compound  case  functional  remark  result
bromine-passivated silicon (001) surface with 2×1 periodicity  reaction H(g) + Br* → HBr(g) (abstraction by a radical) at a surface Si atom, 2.36 nm² cell  rev-vdW-DF2//r2SCAN+rVV10  not checked against measurements  ΔE_ads before reaction (negative if bound) -0.09 eV; energy of reaction between isolated reactants and isolated products -0.50 eV; E(adsorbed products) − E(separated reactants), before desorption -0.78 eV; desorption energy of the gaseous product 0.28 eV
a-SiO2 with 1.4 free OH/nm²  ligand transfer O* + Hacac → O-H* + acac*, which hands acac to a top Si atom (originally bonded to 4 O), 1.45 nm² cell  rev-vdW-DF2//r2SCAN+rVV10  not checked against measurements; one patch of a glass that a learned potential made; the site is in a strained three-membered ring; the surface is metastable, as it has a lower form  adsorption energy of the reactant in the initial state, negative when bound -1.48 eV; energy of reaction, separated reactants to product -0.92 eV; reaction energy (from the separated reactants to the product, in the surface's lowest form found) -1.27 eV
clean (0001)-oriented β-Si3N4 surface  etch step COF2(g) → COF (on 1 N and 1 Si) + F (on 1 Si) (COF2 breaking its C-F bond), 1.50 nm² cell  HSE06-D3(BJ)//r2SCAN+rVV10  not checked against measurements; the path starts from an adduct; the surface is metastable, as it has a lower form  energy of adsorption before reaction (negative = favourable) -3.11 eV
hydroxylated monoclinic HfO2(-111) surface with terminal and bridging OH densities of 2.3 and 2.3 nm⁻², respectively  reaction OH* + aniline → NHPh* + H2O (surface group's replacement), 1.31 nm² cell  ωB97M-V//r2SCAN+rVV10  not checked against measurements  ΔE_ads before reaction (negative if bound) -1.68 eV; energy of reaction between isolated reactants and isolated products 0.16 eV; energy of the separated products relative to the separated reactants, at the best site found 0.02 eV; E(adsorbed products) − E(separated reactants), before desorption -0.96 eV; desorption energy of the gaseous product 1.12 eV
2×1-reconstructed Ge(100) with each dimer atom terminated by one H  reaction Ge-H* + InMe3 → Ge-InMe2* + CH4 (ligand exchange on a hydrogen-ended surface), 1.28 nm² cell  RPBE//r2SCAN+rVV10  not checked against measurements  ΔE_ads before reaction (negative if bound) 0.36 eV; energy of reaction between isolated reactants and isolated products -0.97 eV; E(adsorbed products) − E(separated reactants), before desorption -0.93 eV; desorption energy of the gaseous product -0.04 eV
2×1-reconstructed Si0.5Ge0.5(100) surface, one H per dimer atom  etch step (*Ge)2(*GeH)SiH + H2O(g) → (*Ge)2SiH(OH) + *GeH2 (H2O breaking the Si-Ge dimer bond), at a site where one Si atom starts bonded to H at 1.49, Ge at 2.38, Ge at 2.39, Ge at 2.44 Å, 1.22 nm² cell  HSE06-D3(BJ)//r2SCAN+rVV10  not checked against measurements; one random arrangement of the alloy  adsorption energy of the reactant in the initial state, negative when bound -0.16 eV; energy of reaction, separated reactants to product -0.59 eV; energy of reaction at the most stable site found, referenced to the separated reactants -0.65 eV
hydroxylated wurtzite ZnO(0001) (5.6 bridging OH nm⁻²)  reaction OH* + aniline → NHPh* + H2O (surface group's replacement), 1.08 nm² cell  r2SCAN+rVV10  not checked against measurements; a more strongly bound state lies off this path; the polar slab has an unscreened field  ΔE_ads before reaction (negative if bound) -1.49 eV
4H-SiC(0001):F (1 F per top Si)  etch step (*C)3SiF + HF(g) → (*C)2SiF2 + *CH (HF breaking the Si-C back bond), 0.98 nm² cell  r2SCAN+rVV10  not checked against measurements; on the hexagonally stacked one of this polytype's two terraces  energy of adsorption before reaction (negative = favourable) -0.10 eV; relative energy of the product (separated reactants = 0) 1.08 eV
(110) face of rutile TiO2 without adsorbates  etch step PF3(g) → F (on 1 Ti) + PF2 (on 1 O and 1 Ti) (PF3 breaking its P-F bond), 1.15 nm² cell  r2SCAN+rVV10  not checked against measurements; sensitive to the slab's thickness  adsorption energy of the reactant in the initial state, negative when bound -0.66 eV; energy of reaction, separated reactants to product -1.72 eV